Computed values

Pt$_2$NiAl$_4$ (space group R-3m) was studied in SevenNet-0 (machine-learned potential), where its volume equals 15.1 Å3/atom. Within MACE-MPA-0 (machine-learned potential), BaSrCa4O6 (space group C2/m) is found to have a volume of 15.9 Å3/atom. TaRh$_3$Co$_3$Al (space group Amm2) was studied in hybrid DFT (HSE06) (remark: doubtful: the cell may not be fully relaxed), where its volume equals 12.7 Å3/atom. VIr$_2$Al$_8$ (space group Immm) was studied in MACE-MPA-0 (machine-learned potential), where its volume equals 14.9 Å3/atom. RbNaPtC$_6$N$_6$ (space group P312) was studied in DFT (r2SCAN), where its volume equals 19.7 Å3/atom. Within DFT (r2SCAN), Ba$_2$HgSb$_2$ (space group Cmc2$_1$) is found to have a volume of 38.3 Å3/atom. Within DFT-PBEsol, Ta$_4$VMo (space group P4/mmm) is found to have a volume of 16.5 Å3/atom. SnGe$_3$PbC$_5$ (space group R3m) was studied in r²SCAN+rVV10, where its volume equals 13.8 Å3/atom. Within MEAM (force field), Fe$_2$CoNi$_5$ (space group Cmmm) is found to have a volume of 11.2 Å3/atom. FeCoNi$_3$ (space group Cm) was studied in hybrid DFT (HSE06), where its volume equals 11.4 Å3/atom. Within MACE-MPA-0 (machine-learned potential), Sc$_4$Co$_3$Ge (space group P4/mmm) is found to have a volume of 16.1 Å3/atom. Within DFT-PBEsol, Sr$_2$MnO$_3$F (space group P4/nmm) (remark: not the ground state) is found to have a volume of 13.6 Å3/atom.